MgRuNiGa (110) surface in F$\bar{4}$3m, 10.5 Å slab by HISS => workfunction 4.27 eV
WIr, (110) thin film, thickness ≈ 8 Å, Pt substituted for the outermost Ir by DFT (LDA) => workfunction 4.93 eV
Co$_{2}$AsTe$_{2}$, aluminum-for-arsenic substitution in a sheet, substituted fraction x = 1/7 by DFT-HSE06 (remark: doubtful) => workfunction 5.23 eV
Sn, (110) film, about 8 Å thick by DFT-HSE06 => workfunction 4.15 eV
BaPdGe$_{3}$ (100) surface in I4mm, 4.5 Å slab by r2SCAN+SOC => workfunction 3.67 eV
PtAgCu$_{5}$Al (11$\bar{2}$0) surface in R3m, 8.3 Å slab by DFT-HSE06 => workfunction 4.70 eV
Pt$_{4}$Pd$_{4}$Bi (100) surface in I4/mmm, 16.9 Å slab by DFT-PBEsol => workfunction 4.94 eV
Ca3Mg2Al7 in C2/m, (100) surface, 13.8 Å film by DFT (LDA) => workfunction 3.49 eV
TiRu$_{2}$Ni$_{3}$Al$_{4}$, (110) thin film, roughly 8 angstroms thick by DFT-r2SCAN => workfunction 4.65 eV
Sc$_{3}$RhNi$_{2}$Sn$_{3}$ (10$\bar{1}$0) surface in P$\bar{6}$2m, 18.8 Å slab by r2SCAN+rVV10 => workfunction 3.87 eV
TiBi$_{2}$, (101) thin film, thickness ≈ 9 Å, Pb substituted for the outermost Bi by DFT-HSE06 => workfunction 3.89 eV
Cs$_{2}$NaTiCl$_{6}$, (110) thin film, thickness ≈ 11 Å, F substituted for the outermost Cl by DFT-PBEsol => workfunction 3.21 eV
MoRh$_{2}$ (100) surface in Pnma, 4.7 Å slab by r2SCAN+D3(BJ) => workfunction 4.75 eV
NbFeGe (001) surface in Pnma, 10.5 Å slab by HSE03 => workfunction 4.04 eV
Sr$_{3}$MgIn (001) surface in Cmcm, 11.5 Å slab by TM => workfunction 2.88 eV
Bf-titanium monoboride (100) surface, 9.8 Å slab by rMS-RPBEl => workfunction 3.66 eV